Relaxed structures from a DFT study of these cases:
- a 2-atom Sb cluster on bare RuAl(110)
- a single Sb adatom on bare RuAl(110)
- a 3-atom Sb cluster on bare RuAl(110)
- a 4-atom Sb cluster on bare RuAl(110)
- a 5-atom Sb cluster on bare RuAl(110)
- a 6-atom Sb cluster on bare RuAl(110)

They can include metastable forms and reference structures, such as a clean host or a free molecule. Learned potentials proposed many of the starting structures, and made any amorphous part.

A slab (Al32Ru32Sb4), relaxed in PBEsol with the first 32 atoms held:
68
Lattice="11.9071 0 0 -5.9535 8.4196 0 0 0 24.8" pbc="T T F"
Al 1.488 0 2
Al 4.465 0 2
Al 7.442 0 2
Al 10.419 0 2
Ru 0 2.105 2
Ru 2.977 2.105 2
Ru 5.954 2.105 2
Ru 8.93 2.105 2
Al -1.488 4.21 2
Al 1.488 4.21 2
Al 4.465 4.21 2
Al 7.442 4.21 2
Ru -2.977 6.315 2
Ru 0 6.315 2
Ru 2.977 6.315 2
Ru 5.954 6.315 2
Ru 0 0 4.105
Ru 2.977 0 4.105
Ru 5.954 0 4.105
Ru 8.93 0 4.105
Al -1.488 2.105 4.105
Al 1.488 2.105 4.105
Al 4.465 2.105 4.105
Al 7.442 2.105 4.105
Ru -2.977 4.21 4.105
Ru 0 4.21 4.105
Ru 2.977 4.21 4.105
Ru 5.954 4.21 4.105
Al -4.465 6.315 4.105
Al -1.488 6.315 4.105
Al 1.488 6.315 4.105
Al 4.465 6.315 4.105
Ru 0.02 2.106 6.19
Ru 2.977 2.105 6.196
Ru 5.934 2.105 6.19
Ru 8.93 2.105 6.181
Al -1.481 4.217 6.229
Al 1.508 4.216 6.158
Al 4.446 4.216 6.159
Al 7.435 4.217 6.229
Ru -2.977 6.294 6.197
Ru 0 6.315 6.194
Ru 2.977 6.335 6.197
Ru 5.954 6.315 6.195
Al -4.446 8.413 6.159
Al -1.507 8.413 6.157
Al 1.481 8.413 6.229
Al 4.472 8.413 6.229
Al -1.473 2.106 8.179
Al 7.427 2.104 8.179
Al 1.5 2.102 8.343
Al 4.454 2.108 8.343
Ru 0.089 4.232 8.32
Ru 2.974 4.222 8.254
Ru 5.868 4.233 8.318
Al -1.492 6.292 8.307
Al 1.492 6.337 8.307
Al 4.459 6.334 8.308
Al 7.448 6.296 8.308
Ru -5.868 8.397 8.318
Ru -2.974 8.408 8.254
Ru -0.089 8.398 8.32
Ru -2.977 4.22 8.429
Ru 2.977 8.409 8.429
Sb 7.267 0.504 10.457
Sb 10.595 0.506 10.457
Sb -1.313 3.706 10.457
Sb 7.265 3.704 10.457

A slab (Al32Ru32Sb4), relaxed in PBEsol with the first 32 atoms held:
68
Lattice="11.9071 0 0 -5.9535 8.4196 0 0 0 24.8" pbc="T T F"
Al 1.488 0 2
Al 4.465 0 2
Al 7.442 0 2
Al 10.419 0 2
Ru 0 2.105 2
Ru 2.977 2.105 2
Ru 5.954 2.105 2
Ru 8.93 2.105 2
Al -1.488 4.21 2
Al 1.488 4.21 2
Al 4.465 4.21 2
Al 7.442 4.21 2
Ru -2.977 6.315 2
Ru 0 6.315 2
Ru 2.977 6.315 2
Ru 5.954 6.315 2
Ru 0 0 4.105
Ru 2.977 0 4.105
Ru 5.954 0 4.105
Ru 8.93 0 4.105
Al -1.488 2.105 4.105
Al 1.488 2.105 4.105
Al 4.465 2.105 4.105
Al 7.442 2.105 4.105
Ru -2.977 4.21 4.105
Ru 0 4.21 4.105
Ru 2.977 4.21 4.105
Ru 5.954 4.21 4.105
Al -4.465 6.315 4.105
Al -1.488 6.315 4.105
Al 1.488 6.315 4.105
Al 4.465 6.315 4.105
Al 10.399 0.002 6.149
Al 4.446 4.207 6.149
Ru 0.049 6.315 6.132
Al 7.449 0.012 6.186
Ru -0.005 2.104 6.196
Ru 2.979 2.087 6.195
Ru 5.949 2.106 6.196
Ru 8.932 2.123 6.195
Al -1.492 4.215 6.203
Al 1.495 4.198 6.185
Ru -3.004 6.315 6.204
Ru 2.982 6.314 6.185
Ru 5.944 6.315 6.199
Al -1.492 8.415 6.204
Al 1.499 0.002 6.259
Al 7.453 4.208 6.259
Al -1.368 6.315 8.079
Ru 5.988 0.006 8.273
Ru 8.962 0.011 8.257
Ru 11.799 0.037 8.305
Al 4.432 2.032 8.31
Al 1.519 2.099 8.257
Al 7.473 2.11 8.258
Al -1.52 2.179 8.311
Ru 0.036 4.204 8.272
Ru 3.006 4.199 8.256
Ru 5.847 4.173 8.305
Al 1.519 6.316 8.295
Al 4.454 6.314 8.345
Al 7.346 6.315 8.279
Ru -2.945 4.314 8.501
Ru -2.945 8.316 8.501
Sb 1.237 0.124 10.487
Sb 7.192 4.088 10.488
Sb -2.317 6.317 10.522
Sb 7.217 6.317 12.246

A slab (Al32Ru32Sb4), relaxed in PBEsol with the first 32 atoms held:
68
Lattice="11.9071 0 0 -5.9535 8.4196 0 0 0 24.8" pbc="T T F"
Al 1.488 0 2
Al 4.465 0 2
Al 7.442 0 2
Al 10.419 0 2
Ru 0 2.105 2
Ru 2.977 2.105 2
Ru 5.954 2.105 2
Ru 8.93 2.105 2
Al -1.488 4.21 2
Al 1.488 4.21 2
Al 4.465 4.21 2
Al 7.442 4.21 2
Ru -2.977 6.315 2
Ru 0 6.315 2
Ru 2.977 6.315 2
Ru 5.954 6.315 2
Ru 0 0 4.105
Ru 2.977 0 4.105
Ru 5.954 0 4.105
Ru 8.93 0 4.105
Al -1.488 2.105 4.105
Al 1.488 2.105 4.105
Al 4.465 2.105 4.105
Al 7.442 2.105 4.105
Ru -2.977 4.21 4.105
Ru 0 4.21 4.105
Ru 2.977 4.21 4.105
Ru 5.954 4.21 4.105
Al -4.465 6.315 4.105
Al -1.488 6.315 4.105
Al 1.488 6.315 4.105
Al 4.465 6.315 4.105
Al 4.483 8.415 6.149
Al 1.48 0.002 6.187
Ru -0.002 2.115 6.197
Ru 2.973 2.103 6.197
Ru 5.94 2.107 6.181
Ru 8.946 2.1 6.191
Al -1.496 4.218 6.178
Al 1.497 4.205 6.163
Al 4.457 4.21 6.238
Al 7.451 4.216 6.22
Ru -2.98 6.319 6.195
Ru 0.006 6.309 6.2
Ru 2.97 6.316 6.201
Ru 5.96 6.299 6.195
Al -1.494 8.412 6.156
Al 1.485 8.411 6.232
Al 7.432 2.087 8.157
Ru 0.026 4.207 8.227
Ru -2.937 8.402 8.244
Ru 9.023 0 8.323
Ru 11.852 0.014 8.254
Al 1.484 2.057 8.322
Al 4.469 2.108 8.283
Al -1.503 2.159 8.333
Ru 2.905 4.198 8.342
Ru -2.959 4.265 8.341
Al -1.472 6.285 8.321
Al 1.498 6.34 8.307
Al 4.472 6.296 8.264
Al -4.478 6.359 8.311
Ru -0.076 8.405 8.342
Ru 5.976 4.214 8.432
Sb 7.462 0.398 10.367
Sb 7.643 3.611 10.494
Sb 4.298 4.243 10.468
Sb 5.89 4.085 12.643

A slab (Al32Ru32Sb4, net moment 2.9 μB), relaxed in r2SCAN+rVV10 with the first 32 atoms held:
68
Lattice="11.9071 0 0 -5.9535 8.4196 0 0 0 24.8" pbc="T T F"
Al 1.488 0 2
Al 4.465 0 2
Al 7.442 0 2
Al 10.419 0 2
Ru 0 2.105 2
Ru 2.977 2.105 2
Ru 5.954 2.105 2
Ru 8.93 2.105 2
Al -1.488 4.21 2
Al 1.488 4.21 2
Al 4.465 4.21 2
Al 7.442 4.21 2
Ru -2.977 6.315 2
Ru 0 6.315 2
Ru 2.977 6.315 2
Ru 5.954 6.315 2
Ru 0 0 4.105
Ru 2.977 0 4.105
Ru 5.954 0 4.105
Ru 8.93 0 4.105
Al -1.488 2.105 4.105
Al 1.488 2.105 4.105
Al 4.465 2.105 4.105
Al 7.442 2.105 4.105
Ru -2.977 4.21 4.105
Ru 0 4.21 4.105
Ru 2.977 4.21 4.105
Ru 5.954 4.21 4.105
Al -4.465 6.315 4.105
Al -1.488 6.315 4.105
Al 1.488 6.315 4.105
Al 4.465 6.315 4.105
Al 1.513 0.006 6.155
Al 4.441 0.006 6.155
Al 7.433 0.005 6.231
Al 10.428 0.005 6.231
Ru 0 2.105 6.199
Ru 2.977 2.129 6.203
Ru 5.954 2.105 6.199
Ru 8.93 2.081 6.203
Al -1.513 4.204 6.155
Al 1.479 4.205 6.231
Al 4.474 4.205 6.231
Al 7.466 4.204 6.155
Ru -2.977 6.315 6.195
Ru -0.019 6.315 6.199
Ru 2.977 6.315 6.199
Ru 5.972 6.315 6.198
Al 1.466 6.315 8.188
Al 4.488 6.315 8.188
Ru 0.099 0.024 8.335
Ru 2.977 0.019 8.275
Ru 5.854 0.024 8.335
Al 1.496 2.135 8.291
Al 4.458 2.135 8.291
Al 7.449 2.075 8.291
Al 10.411 2.075 8.292
Ru -0.099 4.186 8.335
Ru 6.053 4.186 8.335
Ru 8.93 4.19 8.276
Al -4.443 6.315 8.32
Al -1.51 6.314 8.321
Ru 8.93 0.004 8.452
Ru 2.977 4.206 8.452
Sb 1.287 4.702 10.47
Sb 4.667 4.702 10.47
Sb 1.286 7.928 10.47
Sb 4.667 7.928 10.47

A slab (Al32Ru32Sb4), relaxed in RPBE with the first 32 atoms held:
68
Lattice="11.9071 0 0 -5.9535 8.4196 0 0 0 24.8" pbc="T T F"
Al 1.488 0 2
Al 4.465 0 2
Al 7.442 0 2
Al 10.419 0 2
Ru 0 2.105 2
Ru 2.977 2.105 2
Ru 5.954 2.105 2
Ru 8.93 2.105 2
Al -1.488 4.21 2
Al 1.488 4.21 2
Al 4.465 4.21 2
Al 7.442 4.21 2
Ru -2.977 6.315 2
Ru 0 6.315 2
Ru 2.977 6.315 2
Ru 5.954 6.315 2
Ru 0 0 4.105
Ru 2.977 0 4.105
Ru 5.954 0 4.105
Ru 8.93 0 4.105
Al -1.488 2.105 4.105
Al 1.488 2.105 4.105
Al 4.465 2.105 4.105
Al 7.442 2.105 4.105
Ru -2.977 4.21 4.105
Ru 0 4.21 4.105
Ru 2.977 4.21 4.105
Ru 5.954 4.21 4.105
Al -4.465 6.315 4.105
Al -1.488 6.315 4.105
Al 1.488 6.315 4.105
Al 4.465 6.315 4.105
Al 1.508 0.008 6.208
Al 4.446 0.008 6.208
Ru 0 2.105 6.245
Ru 5.954 2.105 6.245
Al -1.508 4.203 6.209
Al 7.462 4.203 6.208
Ru -2.977 6.315 6.246
Ru -0.018 6.315 6.249
Ru 2.977 6.315 6.249
Ru 5.971 6.315 6.249
Al 7.434 0.003 6.291
Al 10.426 0.003 6.291
Ru 2.977 2.133 6.25
Ru 8.93 2.077 6.25
Al 1.481 4.207 6.291
Al 4.473 4.207 6.291
Al 1.466 6.314 8.307
Al 4.488 6.315 8.307
Ru 0.096 0.023 8.436
Ru 2.977 0.018 8.364
Ru 5.857 0.022 8.437
Al 1.495 2.135 8.404
Al 4.46 2.136 8.404
Al 7.448 2.074 8.404
Al 10.412 2.075 8.404
Ru -0.095 4.188 8.437
Ru 6.05 4.188 8.437
Ru 8.93 4.192 8.364
Al -4.445 6.315 8.447
Al -1.509 6.314 8.447
Ru 8.93 0 8.574
Ru 2.977 4.21 8.574
Sb 1.271 4.689 10.64
Sb 4.683 4.689 10.64
Sb 1.27 7.941 10.639
Sb 4.683 7.941 10.639

A slab (Al32Ru32Sb4, net moment 1.4 μB), relaxed in r2SCAN+rVV10 with the first 32 atoms held:
68
Lattice="11.9071 0 0 -5.9535 8.4196 0 0 0 24.8" pbc="T T F"
Al 1.488 0 2
Al 4.465 0 2
Al 7.442 0 2
Al 10.419 0 2
Ru 0 2.105 2
Ru 2.977 2.105 2
Ru 5.954 2.105 2
Ru 8.93 2.105 2
Al -1.488 4.21 2
Al 1.488 4.21 2
Al 4.465 4.21 2
Al 7.442 4.21 2
Ru -2.977 6.315 2
Ru 0 6.315 2
Ru 2.977 6.315 2
Ru 5.954 6.315 2
Ru 0 0 4.105
Ru 2.977 0 4.105
Ru 5.954 0 4.105
Ru 8.93 0 4.105
Al -1.488 2.105 4.105
Al 1.488 2.105 4.105
Al 4.465 2.105 4.105
Al 7.442 2.105 4.105
Ru -2.977 4.21 4.105
Ru 0 4.21 4.105
Ru 2.977 4.21 4.105
Ru 5.954 4.21 4.105
Al -4.465 6.315 4.105
Al -1.488 6.315 4.105
Al 1.488 6.315 4.105
Al 4.465 6.315 4.105
Ru 0.047 6.315 6.14
Al 7.449 0.011 6.192
Al 10.397 0.003 6.151
Ru -0.004 2.104 6.2
Ru 2.978 2.087 6.202
Ru 5.95 2.106 6.199
Ru 8.932 2.123 6.202
Al -1.488 4.215 6.205
Al 1.495 4.199 6.191
Al 4.444 4.207 6.151
Ru -3.002 6.315 6.209
Ru 2.983 6.315 6.193
Ru 5.944 6.315 6.205
Al -1.488 8.415 6.205
Al 1.498 0.002 6.26
Al 7.452 4.208 6.26
Al -1.378 6.315 8.072
Al 1.517 2.098 8.248
Al 7.471 2.112 8.248
Ru 5.988 0.002 8.299
Ru 8.963 0.012 8.284
Ru 11.802 0.04 8.322
Al 4.435 2.028 8.29
Al -1.518 2.183 8.29
Ru 0.035 4.209 8.299
Ru 3.009 4.198 8.284
Ru 5.849 4.17 8.322
Al 1.521 6.315 8.283
Al 4.458 6.314 8.326
Al 7.352 6.315 8.266
Ru -2.946 4.309 8.521
Ru -2.946 8.321 8.521
Sb 1.233 0.111 10.509
Sb 7.188 4.099 10.509
Sb -2.28 6.316 10.526
Sb 7.28 6.314 12.296

A slab (Al32Ru32Sb4), relaxed in RPBE with the first 32 atoms held:
68
Lattice="11.9071 0 0 -5.9535 8.4196 0 0 0 24.8" pbc="T T F"
Al 1.488 0 2
Al 4.465 0 2
Al 7.442 0 2
Al 10.419 0 2
Ru 0 2.105 2
Ru 2.977 2.105 2
Ru 5.954 2.105 2
Ru 8.93 2.105 2
Al -1.488 4.21 2
Al 1.488 4.21 2
Al 4.465 4.21 2
Al 7.442 4.21 2
Ru -2.977 6.315 2
Ru 0 6.315 2
Ru 2.977 6.315 2
Ru 5.954 6.315 2
Ru 0 0 4.105
Ru 2.977 0 4.105
Ru 5.954 0 4.105
Ru 8.93 0 4.105
Al -1.488 2.105 4.105
Al 1.488 2.105 4.105
Al 4.465 2.105 4.105
Al 7.442 2.105 4.105
Ru -2.977 4.21 4.105
Ru 0 4.21 4.105
Ru 2.977 4.21 4.105
Ru 5.954 4.21 4.105
Al -4.465 6.315 4.105
Al -1.488 6.315 4.105
Al 1.488 6.315 4.105
Al 4.465 6.315 4.105
Al 7.449 0.011 6.24
Al 10.405 0.003 6.207
Ru -0.005 2.105 6.246
Ru 2.979 2.086 6.246
Ru 5.948 2.105 6.246
Ru 8.933 2.124 6.246
Al 1.495 4.199 6.24
Al 4.451 4.207 6.207
Ru 0.041 6.315 6.19
Ru 2.983 6.315 6.24
Al 1.494 0.001 6.323
Al -1.491 4.217 6.26
Al 7.448 4.209 6.323
Ru -3.004 6.315 6.261
Ru 5.946 6.315 6.256
Al -1.491 8.413 6.26
Al -1.386 6.315 8.185
Al 1.519 2.089 8.348
Al 7.473 2.12 8.348
Ru 5.989 0.006 8.389
Ru 8.959 0.012 8.37
Ru 11.807 0.035 8.436
Al 4.435 2.036 8.405
Al -1.519 2.175 8.405
Ru 0.036 4.204 8.389
Ru 3.005 4.198 8.37
Ru 5.854 4.175 8.437
Al 1.52 6.315 8.395
Al 7.35 6.315 8.389
Al 4.456 6.315 8.452
Ru -2.942 4.306 8.642
Ru -2.942 8.323 8.642
Sb 1.23 0.166 10.682
Sb 7.185 4.043 10.683
Sb -2.263 6.315 10.716
Sb 7.205 6.314 12.458

A slab (Al32Ru32Sb5), relaxed in PBEsol with the first 32 atoms held:
69
Lattice="11.9071 0 0 -5.9535 8.4196 0 0 0 24.8" pbc="T T F"
Al 1.488 0 2
Al 4.465 0 2
Al 7.442 0 2
Al 10.419 0 2
Ru 0 2.105 2
Ru 2.977 2.105 2
Ru 5.954 2.105 2
Ru 8.93 2.105 2
Al -1.488 4.21 2
Al 1.488 4.21 2
Al 4.465 4.21 2
Al 7.442 4.21 2
Ru -2.977 6.315 2
Ru 0 6.315 2
Ru 2.977 6.315 2
Ru 5.954 6.315 2
Ru 0 0 4.105
Ru 2.977 0 4.105
Ru 5.954 0 4.105
Ru 8.93 0 4.105
Al -1.488 2.105 4.105
Al 1.488 2.105 4.105
Al 4.465 2.105 4.105
Al 7.442 2.105 4.105
Ru -2.977 4.21 4.105
Ru 0 4.21 4.105
Ru 2.977 4.21 4.105
Ru 5.954 4.21 4.105
Al -4.465 6.315 4.105
Al -1.488 6.315 4.105
Al 1.488 6.315 4.105
Al 4.465 6.315 4.105
Al 4.468 4.214 6.106
Al -4.451 8.417 6.143
Ru 0.017 2.119 6.194
Ru 2.98 2.115 6.201
Ru 5.936 2.096 6.192
Ru 8.931 2.101 6.183
Al -1.494 4.216 6.226
Al 1.503 4.221 6.23
Al 7.435 4.211 6.231
Ru -2.986 6.291 6.198
Ru -0.004 6.301 6.201
Ru 2.986 6.33 6.211
Ru 5.955 6.316 6.194
Al -1.514 8.407 6.159
Al 1.484 8.408 6.221
Al 4.479 8.418 6.231
Al -1.473 2.111 8.195
Al 7.425 2.116 8.179
Ru -3.02 8.391 8.247
Ru 0.119 -0.001 8.32
Al 1.512 2.133 8.294
Ru 3.124 4.225 8.308
Ru 5.813 4.217 8.303
Al -1.519 6.317 8.313
Al 1.501 6.339 8.264
Al 7.421 6.262 8.306
Al 4.49 6.395 8.323
Ru -0.073 8.389 8.305
Ru 8.924 0.008 8.436
Al 4.452 2.035 8.351
Ru 0.013 4.249 8.419
Ru -2.983 4.218 8.451
Sb 7.187 3.747 10.445
Sb 1.714 4.319 10.415
Sb 7.239 0.498 10.452
Sb 10.611 0.494 10.458
Sb -1.468 3.646 10.578

A slab (Al32Ru32Sb5), relaxed in PBEsol with the first 32 atoms held:
69
Lattice="11.9071 0 0 -5.9535 8.4196 0 0 0 24.8" pbc="T T F"
Al 1.488 0 2
Al 4.465 0 2
Al 7.442 0 2
Al 10.419 0 2
Ru 0 2.105 2
Ru 2.977 2.105 2
Ru 5.954 2.105 2
Ru 8.93 2.105 2
Al -1.488 4.21 2
Al 1.488 4.21 2
Al 4.465 4.21 2
Al 7.442 4.21 2
Ru -2.977 6.315 2
Ru 0 6.315 2
Ru 2.977 6.315 2
Ru 5.954 6.315 2
Ru 0 0 4.105
Ru 2.977 0 4.105
Ru 5.954 0 4.105
Ru 8.93 0 4.105
Al -1.488 2.105 4.105
Al 1.488 2.105 4.105
Al 4.465 2.105 4.105
Al 7.442 2.105 4.105
Ru -2.977 4.21 4.105
Ru 0 4.21 4.105
Ru 2.977 4.21 4.105
Ru 5.954 4.21 4.105
Al -4.465 6.315 4.105
Al -1.488 6.315 4.105
Al 1.488 6.315 4.105
Al 4.465 6.315 4.105
Al 4.465 4.222 6.124
Al -1.489 8.402 6.132
Al 4.465 8.418 6.139
Ru -0.01 2.118 6.195
Ru 2.994 2.1 6.193
Ru 5.936 2.1 6.193
Ru 8.941 2.118 6.195
Al -1.488 4.22 6.231
Al 1.503 4.214 6.222
Al 7.427 4.214 6.222
Ru -2.989 6.301 6.202
Ru 0.013 6.301 6.203
Ru 2.971 6.323 6.196
Ru 5.959 6.324 6.196
Al -4.465 8.417 6.234
Al 1.489 8.417 6.235
Al 1.502 2.096 8.167
Al 7.429 2.095 8.167
Al -1.488 2.138 8.313
Ru 3.087 4.237 8.318
Ru 5.844 4.237 8.316
Al -1.489 6.279 8.28
Al 1.507 6.334 8.284
Al 4.466 6.329 8.333
Al 7.424 6.335 8.284
Ru -2.872 8.392 8.334
Ru -0.105 8.392 8.334
Ru 3.075 8.414 8.34
Ru 5.855 8.415 8.34
Al 4.465 2.106 8.36
Ru 0.03 4.224 8.43
Ru 8.9 4.224 8.43
Sb 1.506 0.407 10.357
Sb 7.424 0.406 10.358
Sb 1.728 3.694 10.444
Sb 7.201 3.695 10.443
Sb -1.489 4.382 10.541

A slab (Al32Ru32Sb5), relaxed in PBEsol with the first 32 atoms held:
69
Lattice="11.9071 0 0 -5.9535 8.4196 0 0 0 24.8" pbc="T T F"
Al 1.488 0 2
Al 4.465 0 2
Al 7.442 0 2
Al 10.419 0 2
Ru 0 2.105 2
Ru 2.977 2.105 2
Ru 5.954 2.105 2
Ru 8.93 2.105 2
Al -1.488 4.21 2
Al 1.488 4.21 2
Al 4.465 4.21 2
Al 7.442 4.21 2
Ru -2.977 6.315 2
Ru 0 6.315 2
Ru 2.977 6.315 2
Ru 5.954 6.315 2
Ru 0 0 4.105
Ru 2.977 0 4.105
Ru 5.954 0 4.105
Ru 8.93 0 4.105
Al -1.488 2.105 4.105
Al 1.488 2.105 4.105
Al 4.465 2.105 4.105
Al 7.442 2.105 4.105
Ru -2.977 4.21 4.105
Ru 0 4.21 4.105
Ru 2.977 4.21 4.105
Ru 5.954 4.21 4.105
Al -4.465 6.315 4.105
Al -1.488 6.315 4.105
Al 1.488 6.315 4.105
Al 4.465 6.315 4.105
Al 1.496 0.003 6.161
Al 4.458 0.003 6.161
Ru 0.007 2.105 6.188
Ru 2.977 2.105 6.186
Ru 5.947 2.105 6.188
Ru 8.93 2.105 6.207
Al -1.483 4.212 6.226
Al 1.496 4.208 6.161
Al 4.458 4.207 6.161
Al 7.437 4.212 6.227
Ru -2.977 6.306 6.188
Ru 0 6.315 6.194
Ru 2.977 6.323 6.188
Ru 5.954 6.315 6.194
Al 1.483 8.417 6.227
Al 4.47 8.417 6.226
Ru 2.976 4.214 8.241
Ru -2.976 8.416 8.241
Ru 0.068 0.009 8.32
Ru 5.886 0.009 8.32
Al -1.482 2.105 8.25
Al 1.503 2.105 8.332
Al 4.45 2.105 8.332
Al 7.436 2.105 8.25
Ru 0.068 4.201 8.32
Ru 5.886 4.201 8.32
Al -4.47 6.322 8.282
Al -1.483 6.322 8.282
Al 1.484 6.308 8.282
Al 4.47 6.308 8.282
Ru -2.977 4.255 8.428
Ru 2.977 8.375 8.427
Sb 7.271 0.141 10.487
Sb 10.589 0.141 10.487
Sb -1.318 4.069 10.487
Sb 7.271 4.069 10.487
Sb 8.93 2.104 11.983

A slab (Al32Ru32Sb5, net moment 2.8 μB), relaxed in r2SCAN+rVV10 with the first 32 atoms held:
69
Lattice="11.9071 0 0 -5.9535 8.4196 0 0 0 24.8" pbc="T T F"
Al 1.488 0 2
Al 4.465 0 2
Al 7.442 0 2
Al 10.419 0 2
Ru 0 2.105 2
Ru 2.977 2.105 2
Ru 5.954 2.105 2
Ru 8.93 2.105 2
Al -1.488 4.21 2
Al 1.488 4.21 2
Al 4.465 4.21 2
Al 7.442 4.21 2
Ru -2.977 6.315 2
Ru 0 6.315 2
Ru 2.977 6.315 2
Ru 5.954 6.315 2
Ru 0 0 4.105
Ru 2.977 0 4.105
Ru 5.954 0 4.105
Ru 8.93 0 4.105
Al -1.488 2.105 4.105
Al 1.488 2.105 4.105
Al 4.465 2.105 4.105
Al 7.442 2.105 4.105
Ru -2.977 4.21 4.105
Ru 0 4.21 4.105
Ru 2.977 4.21 4.105
Ru 5.954 4.21 4.105
Al -4.465 6.315 4.105
Al -1.488 6.315 4.105
Al 1.488 6.315 4.105
Al 4.465 6.315 4.105
Al 10.419 0 6.139
Al 4.465 4.219 6.119
Al -1.488 8.404 6.134
Ru -0.008 2.118 6.206
Ru 2.99 2.099 6.201
Ru 5.94 2.099 6.201
Ru 8.938 2.118 6.205
Al -1.488 4.219 6.23
Al 1.505 4.214 6.224
Al 7.425 4.214 6.224
Ru -2.988 6.301 6.206
Ru 0.012 6.301 6.206
Ru 2.972 6.324 6.196
Ru 5.958 6.324 6.196
Al -4.466 8.417 6.241
Al 1.489 8.417 6.241
Al 1.504 2.096 8.178
Al 7.426 2.096 8.178
Al -1.488 2.147 8.298
Al 4.465 2.101 8.331
Ru 3.092 4.236 8.329
Ru 5.838 4.236 8.329
Al -1.488 6.272 8.259
Al 1.511 6.333 8.266
Al 4.465 6.331 8.299
Al 7.42 6.333 8.266
Ru -2.873 8.389 8.356
Ru -0.104 8.389 8.356
Ru 3.078 8.417 8.36
Ru 5.852 8.417 8.36
Ru 0.032 4.225 8.45
Ru 8.898 4.225 8.45
Sb 1.503 0.394 10.377
Sb 7.427 0.394 10.377
Sb 1.744 3.715 10.461
Sb 7.186 3.714 10.46
Sb -1.488 4.416 10.557

A slab (Al32Ru32Sb5), relaxed in RPBE with the first 32 atoms held:
69
Lattice="11.9071 0 0 -5.9535 8.4196 0 0 0 24.8" pbc="T T F"
Al 1.488 0 2
Al 4.465 0 2
Al 7.442 0 2
Al 10.419 0 2
Ru 0 2.105 2
Ru 2.977 2.105 2
Ru 5.954 2.105 2
Ru 8.93 2.105 2
Al -1.488 4.21 2
Al 1.488 4.21 2
Al 4.465 4.21 2
Al 7.442 4.21 2
Ru -2.977 6.315 2
Ru 0 6.315 2
Ru 2.977 6.315 2
Ru 5.954 6.315 2
Ru 0 0 4.105
Ru 2.977 0 4.105
Ru 5.954 0 4.105
Ru 8.93 0 4.105
Al -1.488 2.105 4.105
Al 1.488 2.105 4.105
Al 4.465 2.105 4.105
Al 7.442 2.105 4.105
Ru -2.977 4.21 4.105
Ru 0 4.21 4.105
Ru 2.977 4.21 4.105
Ru 5.954 4.21 4.105
Al -4.465 6.315 4.105
Al -1.488 6.315 4.105
Al 1.488 6.315 4.105
Al 4.465 6.315 4.105
Al 10.419 0.001 6.195
Ru 2.992 2.099 6.249
Ru 5.939 2.099 6.249
Al 4.465 4.219 6.176
Ru 2.974 6.323 6.244
Ru 5.956 6.324 6.244
Al -1.488 8.402 6.189
Ru -0.007 2.119 6.253
Ru 8.938 2.119 6.253
Al -1.488 4.217 6.295
Al 1.502 4.213 6.282
Al 7.428 4.213 6.283
Ru -2.988 6.299 6.253
Ru 0.011 6.299 6.253
Al -4.465 8.418 6.294
Al 1.489 8.418 6.294
Al 1.505 2.095 8.284
Al 7.426 2.095 8.284
Al -1.488 2.147 8.415
Ru 3.084 4.235 8.431
Ru 5.846 4.235 8.431
Al -1.488 6.272 8.371
Al 1.51 6.334 8.372
Al 4.465 6.331 8.425
Al 7.42 6.334 8.372
Ru 9.025 0 8.462
Ru 11.813 0 8.463
Al 4.465 2.101 8.463
Ru -2.878 8.389 8.458
Ru -0.099 8.389 8.458
Ru 0.035 4.224 8.575
Ru 8.895 4.224 8.575
Sb 1.506 0.396 10.536
Sb 7.424 0.395 10.536
Sb 1.763 3.7 10.625
Sb 7.167 3.7 10.624
Sb -1.488 4.422 10.722

A slab (Al32Ru32Sb5, net moment 2.1 μB), relaxed in r2SCAN+rVV10 with the first 32 atoms held:
69
Lattice="11.9071 0 0 -5.9535 8.4196 0 0 0 24.8" pbc="T T F"
Al 1.488 0 2
Al 4.465 0 2
Al 7.442 0 2
Al 10.419 0 2
Ru 0 2.105 2
Ru 2.977 2.105 2
Ru 5.954 2.105 2
Ru 8.93 2.105 2
Al -1.488 4.21 2
Al 1.488 4.21 2
Al 4.465 4.21 2
Al 7.442 4.21 2
Ru -2.977 6.315 2
Ru 0 6.315 2
Ru 2.977 6.315 2
Ru 5.954 6.315 2
Ru 0 0 4.105
Ru 2.977 0 4.105
Ru 5.954 0 4.105
Ru 8.93 0 4.105
Al -1.488 2.105 4.105
Al 1.488 2.105 4.105
Al 4.465 2.105 4.105
Al 7.442 2.105 4.105
Ru -2.977 4.21 4.105
Ru 0 4.21 4.105
Ru 2.977 4.21 4.105
Ru 5.954 4.21 4.105
Al -4.465 6.315 4.105
Al -1.488 6.315 4.105
Al 1.488 6.315 4.105
Al 4.465 6.315 4.105
Al 1.498 0.003 6.163
Al 4.456 0.003 6.163
Ru 0.006 2.105 6.193
Ru 2.977 2.105 6.189
Ru 5.948 2.105 6.192
Ru 8.93 2.105 6.22
Al -1.481 4.212 6.229
Al 1.498 4.207 6.163
Al 4.456 4.207 6.163
Al 7.435 4.212 6.229
Ru -2.977 6.306 6.193
Ru 0 6.315 6.199
Ru 2.977 6.324 6.193
Ru 5.954 6.315 6.199
Al 1.481 8.417 6.229
Al 4.472 8.417 6.229
Al -1.478 2.105 8.246
Al 7.432 2.105 8.246
Ru 0.069 0.009 8.341
Ru 5.884 0.009 8.341
Al 1.506 2.105 8.314
Al 4.448 2.105 8.314
Ru 0.07 4.201 8.341
Ru 2.977 4.218 8.261
Ru 5.884 4.201 8.341
Al -1.483 6.318 8.267
Al 1.484 6.311 8.267
Al 4.47 6.311 8.267
Al 7.437 6.319 8.267
Ru -2.977 8.412 8.261
Ru -2.977 4.254 8.446
Ru 2.977 8.376 8.446
Sb 7.268 0.128 10.507
Sb 10.593 0.129 10.507
Sb -1.314 4.081 10.507
Sb 7.268 4.081 10.507
Sb 8.93 2.105 12.022
